With r²SCAN+D3(BJ), we obtain for S8SnTa2W (Cm) a shortest Ta–X distance (X in the first shell) of 2.436 Å and a maximum distance from Ta to its first-shell neighbors of 2.498 Å.
Calculations on 9R-barium metagermanate with r²SCAN yield a formation energy per atom of -2.41 eV/atom.